Computed values

Q: What does RPBE give for orthorhombic BeCdHg2Zn4Se4Te4 (Fmm2) (remark: doubtful: it includes the strain energy of another functional's geometry)?
A: The energy of mixing from CdHgZn2Se2Te2 and BeHgZn2Se2Te2 in the Pmm2 structure is 4.859 meV/atom.